First-principles data

Na2OsZnC6N6 [Fm-3m] was studied in DD-r2SCANH, where its calculated minimum direct band gap equals 5.714 eV and its median energy of optical transitions equals 10.38 eV.
tantalum vanadium indium carbide (TaV3In2C2) [P3m1] was studied in DFT-r2SCAN, where its density of states within about 0.2 eV of the Fermi energy equals 0.645 states/eV per atom.